Computed values

compound & system & method & remark & result \\
\hline
interstitial H at the coincidence interface of tetragonal MoSi2(110) with Ti-terminated TiN(111) & one solute atom per 0.71 nm², matched at 4:9 surface cells, rotated by 0.1°, TiN strained by 0.9% and 0.6% & DFT (PBEsol) & the same calculation in r2SCAN missed its lab check; an idealized interface, with no sites tried inside the TiN; the conductor would break within itself first & free-surface minus interface segregation energy per solute atom (Rice-Wang, negative = embrittling), with the solute on the MoSi2 fracture surface -0.12 eV \\
Ru at the Σ13 (510)[001] symmetric tilt grain boundary in bcc Mo & one solute atom per 0.76 nm² & r2SCAN meta-GGA & only its sign was checked against measurements & Rice-Wang change in work of separation per solute atom, solute left in its as-cleaved position (negative if embrittling) -0.21 eV; work of separation with solute minus that without, per area (solute not moved to another surface site after cleavage) -0.04 J/m2 \\